Formula; Case; Method; Remark; Lower limit of log10 of the uptake rate on Cu(111) over that on SiO2 (150 °C); Lower limit of log10 of the uptake rate on Cu(111) over that on SiO2 (250 °C); Upper limit of log10 of the uptake rate on Cu(111) over that on SiO2 (150 °C); Upper limit of log10 of the uptake rate on Cu(111) over that on SiO2 (250 °C)
pair of bare Cu(111) and, as its reference, amorphous SiO2 with 4.1 OH/nm²; "initial uptake of methoxo(methyl)bis(methylcyclopentadienyl)hafnium after the inhibitor butanethiol (100 Pa; a full layer wherever it stays), precursor pressure of 10 Pa"; transition-state theory on rev-vdW-DF2//r²SCAN+rVV10 (no better than guessing on published processes); "this method missed its lab check on sticking probabilities; first steps on ideal surfaces, not a film's selectivity; one patch of a glass that a learned potential made; the limits are for a further step that takes 1 s or no time; the reference surface relaxed to a lower form; the slab has a lower form; this approach missed its lab check on selectivity; uptake on Cu(111) is rough"; -44.2; -38.5; -28.6; -23.6